HfTi5In6 (Immm), (001) surface plane, 12.6-Å-thick slab; GGA-PBEsol; surface energy: 1.40 J/m2
NiSbTe (P213); GGA-PBEsol; Poisson's ratio (Hill average): 0.271; longitudinal speed of sound in a polycrystal: 4.465 km/s; transverse speed of sound in a polycrystal: 2.503 km/s; elastic Debye temperature: 303.1 K
CsYbI3 (Pnma), (100) surface plane, 8.6-Å-thick slab; DFT-LDA (remark: 4f levels left out); ionization energy: 6.30 eV
HfZrCoNi (Amm2), (110) surface plane, 5.0-Å-thick slab; vdW-DF2; work function: 3.65 eV
monoclinic nickel(II) tungstate, titanium dopant on a tungsten site (Ti_W), 1/4 substitution; HSE06 hybrid DFT (remark: not the ground state; doubtful); calculated widest gap near the Fermi level: 1.460 eV; vs experimental value: undoped NiWO4 (wolframite, P2/c): band gap 2.97 eV
ordered Mg0.2Zn0.8Rh (P4/mmm), gallium dopant on a zinc site (Ga_Zn) (site 2 of 2), 1/16 substitution; HSE06 hybrid DFT (remark: doubtful: it includes the strain energy of another functional's geometry); substitution energy: -1.29 eV
Ru4Pt (P6_3/mmc), (10-10) surface plane, 7.0-Å-thick slab; GGA-PBEsol; density of states within about 0.2 eV of the Fermi level: 1.259 states/eV per atom
Cd3SSe2 (Cc), (010) surface plane, 12.7-Å-thick slab; HSE06 hybrid DFT; electron affinity: 4.21 eV
PbFe2P4O14 (P-1), neutral missing oxygen atom (v_O) (site 5 of 7), supercell size: 42 atoms, reference: pure elements; r2SCAN+rVV10 (remark: not the ground state); formation energy: 4.45 eV
Nb3Ru4Cu (I4/mmm); HISS; density of states within about 0.2 eV of the Fermi level: 0.156 states/eV per atom
Mg3AuN (Pm-3m), chlorine dopant on a nitrogen site (Cl_N), 1/8 substitution; GGA-PBEsol (remark: doubtful); density of states within about 0.4 eV of the Fermi level: 0.312 states/eV per atom
Ir4Rh6NiPt3 (P1); PET-OMat-S (machine-learned potential); shear modulus (Hill average): 137.0 GPa; Young's modulus (Hill average): 351.2 GPa; highest zone-centre vibration of the computed cell: 224.9 cm⁻¹; energy of mixing from Ir2Rh3Pt2 and Ir2Rh3Ni2 in the C2/m structure: 1.606 meV/atom; Poisson's ratio (Hill average): 0.281; longitudinal speed of sound in a polycrystal: 5.172 km/s